Compound & Case & Functional & Remark & Isotropic component of the phosphorus-31 hyperfine tensor [MHz] & Dipolar ³¹P hyperfine coupling T (A∥ = A$_{iso}$ + 2T) [MHz] \\
\hline
zinc-blende GaP & tellurium–vacancy defect pair (Te$_{\mathrm{P}}$–Va$_{\mathrm{Ga}}$), charge +1, spin 3/2, about C3v symmetry, nucleus: P with 3 Ga at 2.35 to 2.37 Å, with the most spin, mean of 3 alike & r2SCAN on HSE06 geometries & the ground state is unsure; the isotropic part lacks core polarization & 132 & 66.7 \\